Ga4In2S5Se (Cc)
functional: r2SCAN+rVV10
bulk modulus: 33 GPa

CuLiS3Si (P21)
functional: r2SCAN+rVV10
bulk modulus: 61 GPa

Li2NaNi2O4 (C2/m)
functional: r2SCAN+U
bulk modulus: 72 GPa

GaGe5Sb4Te2Ti6 (Pmm2)
functional: r²SCAN
bulk modulus: 54 GPa

AsO10Ta3 (P1)
functional: r²SCAN
bulk modulus: 148 GPa

Al38N39V (Cm)
functional: r²SCAN
bulk modulus: 209 GPa

Cu22Yb6Zn (Immm)
functional: r²SCAN
bulk modulus: 95 GPa

La2O5Zn2 (Pnma)
functional: r²SCAN
bulk modulus: 124 GPa

CHf2Mg2 (P-3m1)
functional: r²SCAN
bulk modulus: 85 GPa

C4Hf3Nb (R-3m)
functional: r²SCAN
bulk modulus: 262 GPa

langbeinite-type Cs2Mg2O12W3
functional: r²SCAN
bulk modulus: 44 GPa

HfN5Ti4 (R-3m)
functional: r²SCAN
bulk modulus: 280 GPa

B6Fe4O13 (I-42m)
functional: r2SCAN+U+rVV10
bulk modulus: 194 GPa

MoNaO3 (Pnma)
functional: r²SCAN
bulk modulus: 141 GPa

MgO2Zn (R-3m)
functional: r²SCAN
bulk modulus: 179 GPa

Ga12P11Sb (Cm)
functional: r2SCAN+rVV10
bulk modulus: 86 GPa

HoO4Sb (P-1)
functional: r2SCAN+rVV10
bulk modulus: 169 GPa

Cu2Mo2O7 (P-1)
functional: r2SCAN+U
bulk modulus: 65 GPa

Cs4Ni2STe5 (C2)
functional: r2SCAN+rVV10
bulk modulus: 19 GPa

Cu3S2 (R3m)
functional: PBEsol
bulk modulus: 102 GPa

FeNbSn (F-43m)
functional: r²SCAN
bulk modulus: 131 GPa

B10CdNb2S2Ti4 (P-6m2)
functional: r²SCAN
bulk modulus: 135 GPa

La2NiP (Cmcm)
functional: LDA
bulk modulus: 61 GPa

Ca6HgSn2Te9 (P-31m)
functional: r²SCAN
bulk modulus: 41 GPa

NbRe4Ta2W2 (I4/mmm)
functional: r²SCAN
bulk modulus: 306 GPa

Ba2O5Sc2 (Ima2)
functional: r²SCAN
bulk modulus: 108 GPa

GeNi2Pt2Zn3 (P4/mmm)
functional: r²SCAN
bulk modulus: 177 GPa

Al2BiSb (P-4m2)
functional: r²SCAN
bulk modulus: 50 GPa

Fe2KLiO12Si4 (C2/m)
functional: r2SCAN+U
bulk modulus: 78 GPa

CrFeLiO4 (Pnma)
functional: r2SCAN+U
bulk modulus: 113 GPa

Na4O5U (I4/m)
functional: r²SCAN
bulk modulus: 57 GPa

Cd7CuGdSe8Te8Zn7 (Cm)
functional: r2SCAN+rVV10
bulk modulus: 48 GPa